Calculated properties

At the HSE level, an interstitial O atom close to the interface between SiO2 and 4H-SiC(11-20) (3.5 Å into the amorphous SiO2 from interface 1, bonded to 1 O + 1 Si at charge +1, bonded to 2 Si at charge -2, Fermi level at the VBM of 4H-SiC, against O2 molecules) (remark: one site in one model; the defect moves or rebonds away from this site; not checked against measurements) shows a formation energy (charge -1) of 3.22 eV.

According to optB88-vdW//rev-vdW-DF2, AlI4 adsorbate on Al/Cu-terminated η2-CuAl(001) slab (axes b < c < a) (remark: the same calculation in rev-vdW-DF2 missed its lab check; some starts fell apart, so it may be short-lived) has a formation energy (against Al(s), HI(g) and H2(g)) of -7.45 eV.

At the HSE06+D3(BJ) level, S substituting for O near the interface of amorphous HfO2 on single-layer MoS2 (6.0 Å into the amorphous HfO2 from interface 1, at a site bonded to 3 Hf, Fermi level at the VBM of monolayer MoS2, against orthorhombic S8 and O2 molecules) (remark: one site in one model; not checked against measurements) shows a formation energy (charge +2) of 1.11 eV, a formation energy (charge +1) of 2.76 eV and a formation energy (charge 0) of 3.18 eV.

According to rev-vdW-DF2, CH2C(O)CHCO adsorbed on Rh(100) (remark: this method missed its lab check) has a formation energy (against CH4(g), H2O(g) and H2(g)) of 3.48 eV.

According to HSE, C on Hf's site near the interface of monoclinic HfO2(001) on amorphous SiO2 (0.4 Å into the monoclinic HfO2 from interface 2, at a site bonded to 7 O, Fermi level at the VBM of monoclinic HfO2, against graphite and hcp Hf) (remark: one site in one model; includes a wider rearrangement of the stack; its depth differs with its charge; a hybrid's energy for a metal is a doubtful reference; not checked against measurements) has a formation energy (charge -2) of 16.70 eV.

At the optB88-vdW//rev-vdW-DF2 level, further B atom added to Ru(0001) with an existing B coverage of 23.9 atoms nm⁻² (1.59 nm² cell) (remark: the same calculation in rev-vdW-DF2 missed its lab check on clean surfaces; the search may have missed a lower arrangement of the layer) shows a formation energy (against BH3(g) and H2(g)) of -1.13 eV.

According to rev-vdW-DF2, CHCHNH adsorbed on the Co/Si termination of CoSi2(110) (remark: this method missed its lab check) has a formation energy (against CH4(g), NH3(g) and H2(g)) of 1.37 eV.

According to RPBE//rev-vdW-DF2, Hf(MeCp)(CH3) adsorbed on Si-terminated HfSi(210) (axes b < c < a) (remark: the same calculation in rev-vdW-DF2 missed its lab check) has a formation energy (against Hf(s), CH4(g) and H2(g)) of 6.38 eV.

At the HSE level, near-interface O interstitial in HfSiO4/Si(001) (0.5 Å into the Si from interface 2, the lower (001) face of Si against HfSiO4, bonded to 3 Si at charge +2, bonded to 2 Si at charge -2, Fermi level at the VBM of Si, against O2 molecules) (remark: one site in one model; its rebonding leaves an atom further out short of a bond; not checked against measurements) shows a formation energy (charge -1) of -0.09 eV and a formation energy (charge -2) of 0.87 eV.

According to HISS, gallium interstitial near the heterointerface of an amorphous Al2O3 film on amorphous InGaZn4O7 (1.0 Å into the amorphous InGaZn4O7 from interface 1, bonded to 5 O at charge +3, bonded to 3 O + 1 Zn at charge +1, Fermi level at the VBM of amorphous InGaZn4O7, against α-Ga) (remark: one site in one model; includes a wider rearrangement of the stack; the defect moves or rebonds away from this site; a hybrid's energy for a metal is a doubtful reference; not checked against measurements) has a formation energy (charge +3) of -9.63 eV, a formation energy (charge +2) of -5.26 eV and a formation energy (charge +1) of -2.72 eV.

According to HISS, interstitial O in amorphous In-Ga oxide (In:Ga = 1:1) (at a site where it rests at charge 0 as a peroxide ion, with O bonded to Ga at 1.94 Å, In at 2.27 Å, and O bonded to Ga at 1.89 Å, Ga at 2.07 Å, Fermi level at the conduction band minimum, against ½O2) (remark: a learned potential made the glass; not checked against measurements, and a related check on crystals missed; a single hole may be bound too weakly; one site in one model) has a formation energy (charge -1) of 0.14 eV.

According to HSE, interstitial H near the interface of HfO2 on GaAs(110) (6.2 Å into the GaAs from interface 2, the lower (110) face of GaAs against HfO2, bonded to 1 As + 1 Ga at charge +1, bonded to 1 Ga at charge -1, Fermi level at the VBM of GaAs, against H2 molecules) (remark: one site in one model; not checked against measurements) has a formation energy (charge 0) of 2.05 eV and a formation energy (charge -1) of 2.39 eV.

According to rev-vdW-DF2, Ni(CH3C(O)CHC(CH2)O)/Ni2Al3(10-11) (Al-terminated) (remark: this method missed its lab check) has a formation energy (against Ni(s), CH4(g), H2O(g) and H2(g)) of 2.50 eV.

At the r2SCAN+rVV10//rev-vdW-DF2 level, atomic H adsorbed on Si-terminated NiSi2(111) precovered with 1.7 PF3 per nm² (1.15 nm² cell) (remark: the same calculation in rev-vdW-DF2 missed its lab check on clean surfaces; an adsorbed state may be short-lived) shows a formation energy (against H2(g)) of -0.45 eV and a change in adsorption energy from the clean surface (positive if weaker) of -0.03 eV.

At the rev-vdW-DF2 level, adsorbed SiH2 on the Ni-terminated δ-phase Ni2Si(100) slab (lattice parameters b < a < c) with a preadsorbed PF3 coverage of 2.9 nm⁻² (1.05 nm² cell) (remark: this method missed its lab check on clean surfaces; the layer rearranges into a higher form than its reference, and a lower one may exist) shows a formation energy (against SiH4(g) and H2(g)) of -1.03 eV and a change in adsorption energy from the clean surface (positive if weaker) of 0.20 eV.

According to RPBE//rev-vdW-DF2, HCOO(ads) on N(CH3)2-precovered Mo(110) with a N(CH3)2 areal density of 4.5 × 10^14 cm⁻² (1.12 nm² cell) (remark: the same calculation in rev-vdW-DF2 missed its lab check on clean surfaces; the layer rearranges into a higher form than its reference, and a lower one may exist; an adsorbed state may be short-lived) has a formation energy (against H2O(g), CH4(g) and H2(g)) of 2.15 eV and a change in adsorption energy from the clean surface (positive if weaker) of 1.17 eV.